Simulation summary

| Formula | Space group | System | Method | Remark | Result |
|---|---|---|---|---|---|
| GaInAsSb | P3m1 | - | PET-OMAD-S (machine-learned potential) | - | elastic modulus C$_{44}$ 21.13 GPa |
| SnMo$_{3}$Te$_{8}$ | Pmm2, orthorhombic | - | SCAN | doubtful: it includes the strain energy of another functional's geometry | formation energy per atom -0.10 eV atom⁻¹ |
| PbSi3 | R3m | - | PBEsol | - | lowest optical phonon frequency at Γ (imaginary shown as negative) 58.87 cm-1 |
| Si$_{2}$CGe | R3m, rhombohedral | biaxial ε$_{∥}$ = +0.8%, (0001) plane | PBE | - | mean atomic volume 15.5 A^3/atom |
| SnTi$_{2}$SrO$_{6}$ | P4/mmm, tetragonal | at 3 GPa | AM05 | - | mean atomic volume 11.7 A^3/atom |
| NiIn3 | P63/mmc | - | PET-OMat-S (machine-learned potential) | doubtful: it relaxed to a cell whose proportions differ from the given one's by over 8% | total-energy difference E − E_Immm 130.1 meV/atom |
| MgZn3O4 | P3m1 | +1.2% biaxial strain in the (0001) plane | PBE | doubtful | relative permittivity ε$_{r}$ (electronic contribution, averaged over directions) 4.420; long-wavelength index of refraction (isotropic average) 2.102 |
| ZrSi$_{2}$O$_{6}$ | C2, monoclinic | - | PBEsol | doubtful: it includes the strain energy of another functional's geometry | formation energy per atom -2.92 eV atom⁻¹ |